Calculated properties

Q: What does r²SCAN, of the electrons alone, at long wavelengths give for Cs2K5O2I3 (I4/mmm)?
A: The birefringence magnitude is 0.056 and the real part of the refractive index is 1.721.

Q: What does r²SCAN, of the electrons alone, at long wavelengths give for half-Heusler TiIrSb (F-43m)?
A: The birefringence magnitude is 0.000 and the real part of the refractive index is 4.015.

Q: What does r²SCAN, of the electrons alone, at long wavelengths give for rhombohedral bismuth indium telluride BiInTe3 (R3m)?
A: The birefringence magnitude is 0.377 and the real part of the refractive index is 4.404.

Task: estimate the r²SCAN, of the electrons alone, at long wavelengths result for rhombohedral cesium indium oxide CsInO (R3m).
Answer: birefringence magnitude 0.323 and real part of the refractive index 2.621

Task: estimate the r²SCAN, of the electrons alone, at long wavelengths result for Na3RhF6 (Fm-3m).
Answer: birefringence magnitude 0.000 and real part of the refractive index 1.460

Task: estimate the r²SCAN, of the electrons alone, at long wavelengths result for orthorhombic La2Te2S (Cmc21).
Answer: birefringence magnitude 0.066 and real part of the refractive index 2.801

Task: estimate the r²SCAN, of the electrons alone, at long wavelengths result for monoclinic RbB2F7 (P21).
Answer: birefringence magnitude 0.014 and real part of the refractive index 1.341

Task: estimate the r²SCAN, of the electrons alone, at long wavelengths result for triclinic SrS5O16 (P1).
Answer: birefringence magnitude 0.080 and real part of the refractive index 1.532